Simulation summary

| compound | symmetry | case | functional | result |
|---|---|---|---|---|
| Al2NP | R3m | neutral Al vacancy (4-fold site), under -1.5% of biaxial strain in the (0001) plane (on the ordered crystal's own axes), 28-atom cell, from the pure elements | SevenNet-0 (machine-learned potential) | defect formation enthalpy ΔH_f 1.42 eV |
| TiWSi4 | F222 | (110) surface, 8.1 Å film | DFT (PBEsol) | work function Φ 4.36 eV |
| orthorhombic Mn-Co-Ni compound MnCo₂Ni | Pmm2, no. 25 | - | DFT-LDA | near-Fermi-level density of states (DOS, window half-width ≈ 0.2 eV) 1.665 states/eV per atom; avg. Fermi velocity v_F 1.649 10⁵ m/s; near-E_F spin polarization 16.32 %; largest local spin magnetic moment μ_spin 1.686 μ_B |
| cubic boron nitride(110) | F4̄3m, no. 216 | 3.8 Å film | r2SCAN+rVV10 | E_vac − E_VBM 6.48 eV |